{"compound": "WCoNi2", "space_group": "Pmmm", "method": "r2SCAN+rVV10", "remark": "not the ground state", "density of electronic states g(E) within roughly 0.4 eV on either side of the Fermi level [states/eV per atom]": 0.896, "maximum site-projected spin moment [μ_B]": 1.656}